3R-MoS2 (space group R3m), Pb on Mo's site | r2SCAN+rVV10 | shortest Pb–S separation, defect charge -1 2.61 Å | lead displacement from the lattice site in the -1 charge state 0.05 Å | shortest Pb–S separation, defect charge -2 2.60 Å | lead displacement from the lattice site in the -2 charge state 0.02 Å